Simulation summary

NaSr$_2$ (space group I4/mmm) by r²SCAN -> interband ε2 (0.5 eV) 57, interband ε2 (0.75 eV) 45, interband ε2 (1 eV) 17, interband ε2 (1.25 eV) 8.5, interband ε2 (1.5 eV) 4.7, interband ε2 (2 eV) 2.8
Rb$_2$Os$_3$TaO$_{12}$ (space group R-3m) by HSE06 -> computed band gap 0.97 eV
EuIn2Se2S2 (space group Cccm) by HSE06 -> computed band gap 1.75 eV
LiScPu2S4 (space group P2/m) by r²SCAN -> mean Bader basin volume (Li) 3.7 Å³, mean Bader basin volume (Sc) 10.7 Å³, mean Bader basin volume (Pu) 20.7 Å³, mean Bader basin volume (S) 26.6 Å³
Ca2Pt2InSn3 (space group Cm) by r²SCAN -> volume 22.8 Å³ per atom
CsH$_2$I (space group Pmmn) by r2SCAN+rVV10 -> formation energy -0.88 eV per atom
Zr$_8$MoSn$_2$ (space group Immm) by r²SCAN -> magnetisation 0.023 T, spin polarisation at Fermi level -10 %
indium(III) phosphite (space group P6$_3$/m) by r²SCAN -> shear modulus 13.9 GPa, Young's modulus 33.9 GPa, Poisson ratio 0.22, density 3.37 g/cm³, hydrostatic bulk modulus 17.2 GPa, universal anisotropy index 2.3
Zr2NiPdSn2 (space group Pm) by r²SCAN -> electrons per atom (filled shells, Sn 5s) 1.4, band centre from the valence band top (filled shells, Sn 5s) -7.69 eV, electrons per atom (filled shells, Sn 5p) 3.1, band centre from the valence band top (filled shells, Sn 5p) -2.50 eV
VMnCo$_4$Si$_2$ (space group R-3m) by r²SCAN -> magnetisation 1.05 T, spin polarisation at Fermi level 100 %
Ag5Zn7 (space group C2/m) by r²SCAN -> unscreened plasma energy of free electrons 7.73 eV, least unscreened plasma energy over polarisations 7.54 eV, lowest plasmon 9.34 eV, plasmonic quality −ε1/ε2 at 633 nm 1.0, sunlight absorbed by an opaque piece 18 %, daylight through a 10 nm film 23 %
CuInSnS$_4$ (space group Imma) by r²SCAN -> elastic constant (C44) 47.3 GPa, elastic constant (C55) 50.9 GPa, elastic constant (C66) 22.1 GPa